A (100)-oriented film of Au2Ag3 (t ≈ 10 Å, outermost Ag atoms replaced with Zn) was studied in HSE06, where its theoretical band gap Eg equals 0.00 eV.

Within HSE06, cubic KNbO3 in Fd-3m is found to have a theoretical maximum gap around the Fermi energy of 4.638 eV and a theoretical highest occupied to lowest unoccupied eigenvalue gap of 4.638 eV.

The (11-20) face of O3-NaCoO2 (slab thickness = 4.3 Å) was studied in r²SCAN (remark: doubtful: the run may have ended in a false, metastable or unconverged electronic or spin state), where its electron affinity (EA) equals 4.39 eV.

trigonal ordered Mg0.5Hg0.5Te in P3m1 was studied in r²SCAN, where its hole conductivity effective mass (directional harmonic mean) equals 0.183 m_0.

The (10-11) surface of CaSnO3 in R-3 (4.5 Å film) was studied in SevenNet-0 (machine-learned potential), where its surface energy γ equals 0.89 J/m^2.

A neutral phosphorus vacancy (next to 3 Ca and 4 Mg) in trigonal CaMg5P4 in P-3m1 (pure-element reservoirs, 40-atom supercell) was studied in PET-OMat-S (machine-learned potential), where its formation energy equals 3.10 eV.

Within HSE06, a neutral sulfur vacancy in hexagonal CsIrS2 in P63/mmc (32-atom supercell) is found to have a theoretical maximum gap around the Fermi energy of 1.512 eV and a theoretical highest occupied to lowest unoccupied eigenvalue gap of 1.512 eV.

The (10-10) face of rhombohedral Cs5CuBi2 in R-3m (slab thickness = 9.3 Å) was studied in PBEsol, where its surface energy γ equals 0.26 J/m^2.

The (010) face of monoclinic Ta2VO6 in C2/m (slab thickness = 5.6 Å) was studied in PBEsol, where its maximum spin magnetic moment on a single atom equals 2.116 μ_B.

Within optB86b-vdW, L12 FePd3 is found to have a DOS within ~0.4 eV of EF of 1.082 states/eV per atom, a DOS spin polarization near EF of -53.90 % and a maximum spin magnetic moment on a single atom of 3.181 μ_B. As measured, it has an ordered moment of 3 μB (Cu3Au (L1_2) type, ordered, for Fe, extrapolated to 0 K, neutron diffraction and magnetization).

Arsenic replacing silicon in trigonal Y3Ag3Si2Ge in P31m (site fraction 1/6) was studied in SCAN+rVV10, where its substitution energy E_sub equals -0.89 eV.

Within WC, Zn substituting for Ga in BiGaO3 in P21/c (1 in 8) is found to have a net spin magnetization integrated over the cell of 1 μ_B and a maximum spin magnetic moment on a single atom of 0.189 μ_B.

Within optB88-vdW, the (010) face of monoclinic B3NPAs in Cm (slab thickness = 8.9 Å) is found to have an E_vac − E_VBM of 5.60 eV.

The (010) face of orthorhombic TlCNS in Pbcm (slab thickness = 13.3 Å) was studied in PBEsol, where its surface energy γ equals 0.15 J/m^2.

Pb substituting for Ga in SrAg3Ga2 in P6/mmm (1 in 12) was studied in HISS, where its DOS within ~0.4 eV of EF equals 0.374 states/eV per atom.

The (010) surface of InAl2B2As5 in Cm (7.5 Å film) was studied in PBEsol, where its E_vac − E_VBM equals 5.27 eV.

Within PBEsol, a (010) film of K2N2Cl (about 8 Å thick (on the ordered crystal's own axes)) is found to have a unit cell dimension a of 7.436 Å, a lattice constant b of 7.965 Å, an average nearest-neighbor distance ⟨dNN⟩ of 2.159 Å and a thickness excluding van der Waals radii of 6.428 Å.

Within r²SCAN, a neutral arsenic-on-indium antisite (site 5 of 7) in rhombohedral In7GaAs5Sb3 in R3m (48-atom supercell) is found to have a mean outward NN displacement Δr around the defect of -0.017 Å and a displacement d_max of the most displaced host atom of 0.098 Å.

Silver replacing magnesium (9-fold site) in monoclinic Mg2AuGa2 in C2/m (site fraction 1/12) was studied in SOGGA11, where its DOS within ~0.4 eV of EF equals 0.295 states/eV per atom.

The (10-10) face of trigonal Ba2SrS3 in P-3m1 (slab thickness = 15.2 Å) was studied in HLE17, where its electron affinity (EA) equals 2.51 eV.

Within r²SCAN, trigonal ZrNb2CN2 in P-3m1 is found to have a unit cell dimension a of 3.177 Å and a length of lattice vector c of 7.793 Å.

Iridium replacing ruthenium in B20 RuSi (site fraction 1/16) was studied in r²SCAN, where its unit cell dimension a equals 4.710 Å, its ⟨dNN⟩ (dopant site, 13-fold coordination) equals 2.709 Å and its relative variation of the volume per atom equals 0.298 %.

Within PBEsol, tetragonal Cs2WOBr5 in I4mm is found to have a mean atomic volume of 32.2 Å³ per atom.

monoclinic YLuGe2O7 in C2 was studied in DD-RSH-CAM, where its theoretical band gap Eg equals 7.54 eV.